First-principles data

## orthorhombic ordered In₀.₂Ga₀.₄Al₀.₄P in C222₁
HSE06 results
calculated band gap: 2.3 eV

## orthorhombic Co₂Ti₃Si₃ in Cmcm, under uniaxial strain of -1.2% in the [010] direction
GGA-PBEsol results
calculated band gap: 0.0 eV

## orthorhombic TiCa₄SiO₈ in Cmmm
HSE06 results
calculated band gap: 4.5 eV

## TaTiPtSe6 in Cm, at 0.5 GPa
r2SCAN+rVV10 results
calculated band gap: 0.0 eV

## Zr3Rh in Pm-3n, on the lattice of Nb3Rh
HSEsol results
calculated band gap: 0.0 eV
measured: unstrained Zr3Rh (phase not stated): band gap = 0 eV (a metal, no gap)

## trigonal Bi₄Ag₂Mg₂Sr₃ in P3̄m1, (0001) biaxial strain, ε∥ = +2.4%, ε⊥ = 0
HSE06 results
calculated band gap: 0.0 eV

## PdFeCl4 in I-4, spins up-up-down-down
HSE06 results
calculated band gap: 1.7 eV

## SrPbNb4O12 in P2/m
N12-SX results
calculated band gap: 4.0 eV